Compound  Case  Theory  Remark  Bond length Ni-H [Å]  Shortest bond length Ni-Si [Å]  Longest bond length Ni-Si [Å]
bare NiSi(010), in the setting Pnma, whose b is the shortest axis  surface Ni atom (bonded to H and 4 Si; 0.1 Å above the adsorbate-free surface's top heavy atom) beside reacted SiH2I2 (split into SiH2 (on Ni and Si), I (on Ni) and I (on Si)), coverage 0.89 per nm²  r²SCAN+rVV10  the thin slab distorts; the surface is metastable, as it has a lower form; other products may be lower  1.73  2.26  2.37